{"compound": "monoclinic Al1 Cd1 Cu1 Te3", "space_group": "Cm", "method": "HSE06+D3", "volume [Å³/atom]": 28}
{"compound": "gamma-Ni31Si12", "method": "r2SCAN meta-GGA", "E_ads(O) from r2SCAN [eV]": -0.59, "nitrogen adsorption energy minus oxygen adsorption energy with the r2SCAN meta-GGA functional [eV]": -0.198}
{"compound": "monoclinic B26 N27 W1", "space_group": "Cm", "method": "r2SCAN meta-GGA", "remark": "the magnetic order is undecided", "maximum local magnetic moment [μ_B]": 0.35, "J_s [T]": 0.02, "energy by which FM order is favored over the best competing order [meV per magnetic atom]": 0.0}
{"compound": "tetragonal Ag1 B1 S2", "space_group": "I-42d", "system": "phosphorus substitutional on sulfur (P_S)", "method": "r2SCAN, against HSE06's band edges", "donor energy level below the bottom of the conduction band [eV]": 2.62, "deepest defect level measured from the nearest band edge [eV]": 1.29, "dopant acceptor level above the VBM [eV]": 1.29}
{"compound": "monoclinic K3 Nd1 O8 P2", "space_group": "P21/m", "method": "r2SCAN meta-GGA", "B_0 [GPa]": 58}
{"compound": "cubic Bi1 In1 Nb6", "space_group": "Pm-3", "method": "r2SCAN+rVV10", "B_0 [GPa]": 168}
{"compound": "monoclinic iron(II) thiocyanate", "space_group": "C2/m", "method": "r2SCAN+rVV10", "G [GPa]": 13, "Young's modulus E [GPa]": 34}
{"compound": "triclinic Ag1 Al4 Cu3 Te8", "space_group": "P1", "method": "r2SCAN+rVV10", "G [GPa]": 24, "Young's modulus E [GPa]": 63}
{"compound": "Mn3OF5", "space_group": "C2/m", "method": "r2SCAN+U", "G [GPa]": 35, "Young's modulus E [GPa]": 93}
{"compound": "tetragonal Al1 B1 Cu2 Te4", "space_group": "I-4", "method": "HSE06 hybrid DFT", "computed VBM–CBM gap [eV]": 1.9}
{"compound": "monoclinic Ba1 Mg3 Pb9", "space_group": "C2/m", "method": "r2SCAN meta-GGA", "volume [Å³/atom]": 30}
{"compound": "ZnAl2GeN4", "space_group": "I-42m", "method": "the study of doping limits (r2SCAN, against HSE06's band edges)", "n-type Fermi-level pinning position below the conduction band edge [eV]": 1.147, "p-type pinning energy relative to the VBM [eV]": 2.06}